First-principles data

| Compound | Symmetry | Theory | CBM effective mass [m_0] |
|---|---|---|---|
| K3FeSe3 | P21/c | r2SCAN+rVV10 | 40.00 |
| pyrochlore Mn2Hg2SF6 | - | r2SCAN+U | 0.44 |
| LaCsTe2 | P63/mmc | r2SCAN+rVV10 | 0.59 |
| PbLiPO4 | Pna21 | DFT-r2SCAN | 0.89 |
| AcLi3P2 | P-3m1 | DFT-r2SCAN | 0.39 |
| Zr2O(PO4)2 (dizirconium oxide phosphate) | Cmce | DFT-r2SCAN | 2.00 |
| Ag2NiB2O6 | C2/m | r2SCAN+U | 2.90 |
| CrMgYS4 | Imma | DFT-r2SCAN | 0.97 |